Computed values

[r²SCAN (VASP)] SiC (P6_3mc), interstitial Li at the (4,1) stacking fault on the (0001) plane, 4H polytype, Zhdanov numbers counted towards the Si face, charge +1: Li Bader charge (lowest site near the fault's middle) = 0.8 e, minimum Li–C separation, lowest-energy site near the fault center = 1.890 angstrom
[r2SCAN meta-GGA] Nb2N (P-31m), vacancy-mediated Li diffusion, on Nb's site, paired with a vacancy of Nb: net Bader charge of the Li atom in the transition state = 0.85 e, Li magnetic moment at the saddle point = 0 μ_B, saddle-point relaxation volume = -6.8 Å^3, shortest Li–N separation in the transition-state geometry = 2.04 angstrom, shortest Li–Nb separation in the transition-state geometry = 2.65 angstrom
[r2SCAN meta-GGA] GaAs, Ga(As)–Li(i) complex, charge -1, atom: Li with 7 Ga at 2.43 to 2.94 Å and 3 As at 2.56 Å, part of the defect: ground-state Bader charge of Li = 0.84 e
[r2SCAN meta-GGA] Li_Ta substitutional defect in amorphous TaB2, mean over sites (remark: a learned potential made the glass): atoms-in-molecules (AIM) charge on Li = 0.86 e, V_B(Li) = 2.9 Å^3, Li magmom = 0 μ_B, first-neighbour distance of the Li atom = 2.19 angstrom
[r2SCAN meta-GGA] beta-Ga2O3 (C2/m), Li(Ga)–S(O) complex, charge +2, on the Ga site with 6 O at 1.94 to 2.07 Å and the O site with 4 Ga at 1.87 to 2.07 Å, atom: Li with 4 O at 1.78 to 2.12 Å, 1 S at 2.30 Å and 2 Ga at 2.58 Å, part of the defect: ground-state Bader charge of Li = 0.83 e
[r2SCAN meta-GGA] Li atom inserted into amorphous TiSi2O6, charge +1, mean over cells (remark: a learned potential made the glass): Bader charge of Li in the initial state of the migration = 0.92 e, initial-state total magnetic moment for migration = 0.0 μ_B, distance from Li to its nearest atom at the start of migration = 1.87 angstrom, distortion energy of the amorphous matrix in the initial state of migration = 0.56 eV
[r2SCAN meta-GGA] W2C (P-31m), Li migration by the interstitial mechanism: net Bader charge of the Li atom in the transition state = 0.79 e, Li magnetic moment at the saddle point = 0 μ_B, saddle-point relaxation volume = 10.0 Å^3, shortest Li–C separation in the transition-state geometry = 2.14 angstrom, shortest Li–W separation in the transition-state geometry = 2.14 angstrom
[r2SCAN meta-GGA] Li atom inserted into amorphous W2C, relaxed from the largest voids, mean over sites (remark: a learned potential made the glass): Bader partial charge of lithium at rest, not at the saddle point = 0.82 e, Bader atomic volume of Li in the relaxed resting position = 2.6 Å^3, magnetic moment of Li at its equilibrium site = 0 μ_B, nearest-neighbor distance of Li in the relaxed structure = 2.00 angstrom